Computed values

formula & space group & case & method & remark & result \\
\hline
diamond(111) surface with a full monolayer of H, one per top C atom & - & etch step (*C)3CH + HF(g) → (*C)2CHF + *CH (HF breaking the C-C back bond), simulation box with 0.88 nm² in-plane area & transition-state theory on RPBE//r2SCAN+rVV10 & r2SCAN+rVV10 missed its lab check on barriers & common logarithm of the rate in s⁻¹ per empty site for crossing the barrier from the gas at 1 Torr and 25 °C -96.2; common logarithm of the rate in s⁻¹ per empty site for crossing the barrier from the gas at 1 Torr and 250 °C -53.7; common logarithm of the rate in s⁻¹ per empty site for crossing the barrier from the gas at 1 Torr and 600 °C -31.1 \\
the reaction SiH3CH3* → SiH2CH3* + H* on Si-terminated tetragonal WSi2(112) precovered with 6.4 Br per nm² & - & 1.24 nm² cell & rev-vdW-DF2 & the layer has a lower arrangement that the search missed; the surface itself rearranges & silicon-hydrogen distance in the activated complex (bond being broken) 1.88 Å; TS imaginary mode frequency with a frozen slab (absolute value) 67 cm-1; net QTAIM charge on the adsorbate in the transition state -0.13 e; E$_{ZPE}$(TS) − E$_{ZPE}$(IS) -0.01 eV \\
interstitial O$_{2}$ in amorphous In-Zn-O (In:Zn = 2:1) & - & E$_{F}$ = E$_{C}$, O$_{2}$ gas reference & HSE06 (relaxed in HSE06) & a learned potential made the glass; not checked against measurements, and a related check on crystals missed; without dispersion & σ(E$_{f}$) across void-adjacent sites for q = 0 0.33 eV \\
a free-standing (100) film of 8 cation layers cut from tetragonal (P42/nmc) ZrO2 & - & indexed on a 3.6 × 3.6 × 5.2 Å cell, with 1 × (3 O replaced by 2 N) on each face per 37 Å² cell & r2SCAN+rVV10 & not checked against measurements; it may have no barrier to the lower form; only metastable & energy relative to the most stable structure found for this film 21 meV per cation \\
CH$_{3}$C(CH)CH$_{2}$* on Al/Cu-terminated η2-CuAl(001), Miller indices in the b < c < a setting & - & - & RPBE//rev-vdW-DF2 & the same calculation in rev-vdW-DF2 missed its lab check & E$_{form}$ using CH$_{4}$ gas and H$_{2}$ gas as references 4.13 eV \\
monoclinic hafnium oxide & P2$_{1}$/c & Y-Zr pair ($\mathrm{Y_{Hf}}$–$\mathrm{Zr_{Hf}}$), charge 0, spin 1/2, about C1 symmetry, nucleus: Zr with 7 O at 1.99 to 2.26 Å, part of the defect, 3.72 Å from the atom with the most spin & HSE & - & local spin population from Voronoi analysis -0.001 electrons; integrated d spin density inside the atomic PAW sphere -0.001 electrons \\
α-Al2O3 & R-3c & Hf on Al's site next to Y on Al's site, charge 0, spin 1/2, about C3 symmetry, nucleus: O with 4 Al at 1.86 to 1.99 Å, 3.42 Å from the atom with the most spin, mean of 3 alike & r2SCAN on HSE06 geometries & - & C$_{Q}$(¹⁷O) 2.13 MHz; local spin population from Voronoi analysis 0.007 electrons \\
magnesium oxide & Fm$\bar{3}$m & Au replacing Mg ($\mathrm{Au_{Mg}}$), net spin moment: 1 μB for charge +2, 2 μB for charge +1 & r²SCAN & the spin is unsure; such values missed their lab check & reorganization energy in charge state +2, from the optimized geometry of charge state +1 1.17 eV; S$_{HR}$ in charge state +2, from the geometry of charge state +1 17; effective harmonic phonon energy of the q = +2 potential energy curve in the +2/+1 configuration coordinate diagram 61 meV; reorganization energy in charge state +1, from the optimized geometry of charge state +2 1.45 eV; S$_{HR}$ in charge state +1, from the geometry of charge state +2 22; effective harmonic phonon energy of the q = +1 potential energy curve in the +2/+1 configuration coordinate diagram 61 meV \\
reaction Ru(hfac)2(CO)2* → Ru(hfac)2(CO)* + CO* on Ru(0001) precovered with 5.0 H per nm² & - & 1.59 nm² cell, hfac: hexafluoroacetylacetonate & harmonic transition-state theory on RPBE//rev-vdW-DF2 & the search may have missed a lower arrangement of the layer; may be too fast, as any rise to the separated fragments isn't counted; the reactant is unbound in this method, so this means little & log10(k$_{f}$/s⁻¹) at 200 °C 13.0; log10(k$_{f}$/s⁻¹) at 300 °C 13.1; log10(k$_{f}$/s⁻¹) at 400 °C 13.1 \\
amorphous Ga-Zn oxide (Ga:Zn = 1:2) & - & Zn atom (bonded to 4 O; 3.87 Å from the defect) at interstitial H (charge +1; as a hydroxyl; nearest metals Zn at 2.4 Å, Zn at 2.5 Å, Ga at 2.6 Å, Zn at 2.7 Å and Ga at 3.4 Å) & r²SCAN & such values missed their lab check; a learned potential made the glass; includes a lasting rearrangement of the glass & ⁶⁷Zn quadrupolar coupling constant C_Q 31.8 MHz; quadrupolar asymmetry 0.80 \\
adsorbed Al(CH$_{3}$)$_{2}$Cl → adsorbed Al(CH$_{3}$)$_{2}$ + adsorbed Cl on Al/Sc-terminated Al$_{3}$Sc(111) bearing 2.5 acac ligands per nm² & - & 2.03 nm² cell, acac: acetylacetonate & optB88-vdW//rev-vdW-DF2 & the same calculation in rev-vdW-DF2 missed its lab check on clean surfaces' barriers; the barrier may be too high, as the path starts above the reactants' lowest state & E$_{TS}$ − E$_{IS}$, with the adsorbed reactant as initial state 0.79 eV; saddle-point energy with respect to the gaseous reactant -0.69 eV \\
α-cristobalite SiO2(101) with 4.9 single silanols per nm² & - & reaction O-Ni(C5H5)* + H2S → O-Ni(SH)* + CpH (co-reactant's ligand exchange; following O-H* + NiCp2 → O-Ni(C5H5)* + CpH; the grafted Ni is bonded to one O of the surface), 1.63 nm² cell & transition-state theory on rev-vdW-DF2//r2SCAN+rVV10 & r2SCAN+rVV10 missed its lab check on barriers; a spin crossing wasn't calculated; the products lie above the transition state & lg(k/s⁻¹), adsorbed state → TS, at 300 °C 5.5; lg(k/s⁻¹), adsorbed state → TS, at 400 °C 6.6 \\
stepped Pd(100) surface with a single Ru adatom at a close-packed step & - & - & transition-state theory on RPBE with PBEsol's prefactor & the same calculation in r2SCAN+rVV10 missed its lab check on barriers; the adatom is metastable, as it's lower once it enters or rearranges the surface; the slab's magnetism may be an artefact; the prefactor is assumed, and may be tenfold off & per-path rate constant for interlayer exchange down the step at 25 °C 1.3e+07 s⁻¹; per-path rate constant for interlayer exchange down the step at 100 °C 1.6e+08 s⁻¹; per-path rate constant for interlayer exchange down the step at 250 °C 2.7e+09 s⁻¹; per-path rate constant for interlayer exchange down the step at 400 °C 1.3e+10 s⁻¹ \\
As dangling bond backed by one each of As, Ga and In, with a NH$_{2}$ group added, near the interface of Al$_{2}$O$_{3}$ on As-terminated In$_{0.5}$Ga$_{0.5}$As(001) & - & site in In$_{0.5}$Ga$_{0.5}$As, distance to interface 2 = 1.3 Å, lower (001) face with As termination, next to Al$_{2}$O$_{3}$ & r²SCAN & one site in one model; one charge is only metastable; a lower structure may be missing; the passivant also bonds to other atoms; the defect moves or rebonds away from this site; its depth differs with its charge; the same calculation in HSE06 missed its lab check & Fermi level position above the In$_{0.5}$Ga$_{0.5}$As VBM where the stable charge state changes between 0 and -1 0.49 eV; Fermi level position above the In$_{0.5}$Ga$_{0.5}$As VBM where the stable charge state changes between 0 and -2 0.45 eV; Fermi level position above the In$_{0.5}$Ga$_{0.5}$As VBM where the stable charge state changes between -1 and -2 0.42 eV \\
unpassivated (010) face of β-Ga$_{2}$O$_{3}$ & - & ordered monolayer of the sulfonic acid C18H38O3S (R-SO3H → RSO3* + H*, R = octadecyl, H* on a surface anion), 4.37 molecules per square nanometre, with 3 in the computational cell & rev-vdW-DF2 & - & number of gauche dihedrals in the tail chains 0 per cell; average number of bonds to the surface 1.33 per molecule; bond length ⟨r(O_mol–Ga_surf)⟩ 1.97 Å \\
alpha-gallium nitride & - & As-Sc pair ($\mathrm{As_{N}}$–$\mathrm{Sc_{Ga}}$), charge +2, spin 1, about Cs symmetry, nucleus: Sc with 4 N at 2.04 to 2.26 Å, 1 As at 2.52 Å and 3 Ga at 2.73 Å, part of the defect, 2.52 Å from the atom with the most spin & HSE & - & local spin population from Voronoi analysis -0.006 electrons; PAW-sphere s spin population of the atom -0.002 electrons; p-orbital spin population in the atom's PAW sphere -0.002 electrons; integrated d spin density inside the atomic PAW sphere -0.004 electrons \\
Tl-doped InP (F-43m, 6.25% of In sites substituted, 1.2×10²¹ cm⁻³) & - & non-SOC calculation, ordered array of charge-neutral dopants, undoped r2SCAN+rVV10 cell parameters & LAK on r2SCAN geometries & not checked against measurements & valence-band shift ΔE$_{v}$ relative to the undoped crystal, aligned at the host cores 0.033 eV; VBM spectral weight 99 %; Tl share of the VB edge 2.0 %; CBM shift upon doping, with host-core alignment -0.112 eV; remaining spectral weight at the bottom of the conduction band 96 %; projection of the CBM state onto Tl 7.4 % \\
sinoite (disilicon dinitride oxide) & - & Ti replacing Si ($\mathrm{Ti_{Si}}$), net spin moment: 0 μB for charge 0, 1 μB for charge -1 & HISS & this method missed its lab check & (0/-) charge transition level above the VBM 4.51 eV; (0/-) charge transition level below the CBM 2.92 eV \\
reaction Hf(CH3O)(MeCp)2(NH2)* + H* → Hf(MeCp)2(NH2)* + CH3OH* on Hf/N-terminated HfN(100) & - & - & rev-vdW-DF2 & the barrier may be too low, as DFT didn't follow the whole path; the barrier may be far too high, as the path may not begin at the reactant's lowest pose & hafnium-oxygen distance in the activated complex (bond being broken) 2.65 Å; forming O-H bond distance at the TS 1.13 Å; TS imaginary mode frequency with a frozen slab (absolute value) 378 cm-1; net QTAIM charge on the adsorbate in the transition state -0.47 e; E$_{ZPE}$(TS) − E$_{ZPE}$(IS) 0.03 eV \\
reaction W(CH₃)Br₄* + H* → WBr₄* + CH₄* on the W(110) surface & - & - & harmonic transition-state theory on optB88-vdW//rev-vdW-DF2 & the same calculation in rev-vdW-DF2 missed its lab check on barriers; the barrier may be far too high, as the path may not begin at the reactant's lowest pose; the path's real top is probably higher; only an estimate, as no saddle converged & log10 of the forward reaction rate per site in s⁻¹ at unit coverages and 200 °C 5.0; log10 of the forward reaction rate per site in s⁻¹ at unit coverages and 300 °C 6.5; log10 of the forward reaction rate per site in s⁻¹ at unit coverages and 400 °C 7.6; log10 of the backward rate constant in site⁻¹ s⁻¹ at 300 °C and unit coverages 2.9 \\
gas-phase protolysis Sc(acac)3 + HCl → Sc(acac)2Cl + Hacac & - & Hacac: acetylacetone (enol), acac: acetylacetonate & PBE0-D3(BJ)//ωB97X-D3(BJ) & the same calculation in ωB97M-V missed its lab check on activation energies; the saddle lies below the separated products & Δ‡H at 298 K (singlet PES, referenced to separated reactants) -2.0 kJ mol⁻¹ \\
scandium at the Σ19 (116)[1$\bar{1}$0] symmetric tilt boundary of body-centered cubic Mo & - & 0.61 nm² per solute atom & GGA-PBEsol & only its sign in r2SCAN was checked against measurements & ΔW$_{sep}$ per solute atom (Rice-Wang), solute at the most stable site of either fracture surface, negative for embrittlement -0.47 eV \\
copper & Fm$\bar{3}$m & atomic B_ads on the (111) face, unreconstructed vicinal (557) surface with A-type steps (close-packed, square microfacet), terrace width 12.4 Å, one B per 7.6 Å of step length, B in the hcp hollow site at the terrace center, bound to 3 terrace Cu atoms & r2SCAN+rVV10 on rescaled PBEsol geometries & not checked against measurements & E − E(most stable terrace site) 0.00 eV \\
MgZn$_{7}$Se$_{8}$ & F$\bar{4}$3m & Pt replacing Zn ($\mathrm{Pt_{Zn}}$), ordered-alloy cell, site 4b, Se coordination number 4, mean interatomic distance to these Se atoms 2.47 Å & G0W0@r2SCAN + r2SCAN relaxation energies & spin-orbit coupling matters here, and is left out; less sure for a partly filled d or f shell; a charge may not be stable; the host's gap may be too narrow; not converged with the cell's size; not checked against measurements & (-/2-) charge transition level above the VBM 2.46 eV \\